Calculated properties

* orthorhombic hafnium(IV) oxide (Pca2_1, no. 29), Si_Hf–O_i pair, charge +1, spin 1/2, about C1 symmetry, nucleus: O with 1 O at 1.31 Å, 1 Si at 1.81 Å and 1 Hf at 2.87 Å, part of the defect and with the most spin: DD-PBE0 on HSE06 geometries (remark: the electron may be partly the host's own) isotropic ¹⁷O hyperfine coupling a -50.3 MHz, axial ¹⁷O hyperfine coupling b (A∥ = a + 2b) -99.2 MHz, quadrupole coupling eQVzz/h of ¹⁷O 13.1 MHz, net spin on the atom (in its Voronoi cell) 0.547 electrons
* sapphire (aluminum(III) oxide), Ag_Al defect, charge -1, spin 1/2, about C1 symmetry, nucleus: O with 3 Al at 1.79 to 1.92 Å and 1 Ag at 2.31 Å, 2.31 Å from the atom with the most spin: r2SCAN on HSE06 geometries (remark: in a test radical the isotropic part was over 25% off the all-electron value) isotropic ¹⁷O hyperfine coupling a -4.51 MHz, axial ¹⁷O hyperfine coupling b (A∥ = a + 2b) -4.18 MHz
* monoclinic ZrO2 (P21/c), La on Zr's site next to N on O's site, charge +3, spin 1/2, on the O site with 3 Zr at a mean 2.09 Å, about C1 symmetry, nucleus: O with 1 N at 1.36 Å and 3 Zr at 2.30 to 2.36 Å, 1.36 Å from the atom with the most spin: PBEsol on HSE06 geometries isotropic ¹⁷O hyperfine coupling a -6.68 MHz, axial ¹⁷O hyperfine coupling b (A∥ = a + 2b) -23.8 MHz, quadrupole coupling eQVzz/h of ¹⁷O -11.3 MHz, net spin on the atom (in its Voronoi cell) 0.135 electrons